DFT (PBEsol) gives amorphous Ti72B18N10 (melt-quenched) (remark: a learned potential made the glass) a shortest distance from N to the nearest N of 2.66 Å, a shortest distance from N to the nearest B of 2.73 Å, a shortest distance from N to the nearest Ti of 1.94 Å, a shortest distance from B to the nearest B of 1.68 Å, a shortest distance from B to the nearest Ti of 2.12 Å and a shortest distance from Ti to the nearest Ti of 2.39 Å.